DFT (r2SCAN) gives heavily Te-doped diamond (Fd-3m, doping concentration 5.5 × 10²¹ cm⁻³, 3.12% of C lattice sites) (periodic array of neutral dopants, at the undoped r2SCAN lattice, lowest competing form, site symmetry 3m) (remark: not checked against measurements) a total energy relative to the favored structure with 3m site symmetry of 0.13 eV, an interatomic distance from Te averaged over its first nearest neighbors (1NN) of 1.921 Å, a shortest Te nearest-neighbor distance of 1.910 Å, a longest bond length around Te of 1.956 Å and a distance of Te from the ideal lattice position of 0.09 Å.

DFT (r2SCAN) gives ZnO (space group P6_3mc) doped with 5.9×10²⁰ cm⁻³ of P replacing 1.39% of the Zn atoms (periodic array of neutral dopants, at the undoped r2SCAN lattice, a competing form, site symmetry m) (remark: not checked against measurements) a total energy relative to the favored structure with 3m site symmetry of 0.47 eV, an interatomic distance from P averaged over its first nearest neighbors (1NN) of 1.986 Å, a shortest P nearest-neighbor distance of 1.655 Å, a longest bond length around P of 2.973 Å and a distance of P from the ideal lattice position of 0.05 Å.

DFT (r2SCAN) gives 3.0×10²¹ cm⁻³ Tl-doped SiC (polytype 4H, P63mc, Si-site dopant fraction 6.25%) (periodic array of neutral dopants, site beside 4 C (hexagonal), at the undoped r2SCAN lattice, a competing form, moved to the site beside 4 C (quasi-cubic), site symmetry 3m) (remark: not checked against measurements) a total energy relative to the favored structure with 3m site symmetry of 0.10 eV, an interatomic distance from Tl averaged over its first nearest neighbors (1NN) of 2.135 Å, a shortest Tl nearest-neighbor distance of 2.116 Å, a longest bond length around Tl of 2.141 Å and a distance of Tl from the ideal lattice position of 0.09 Å.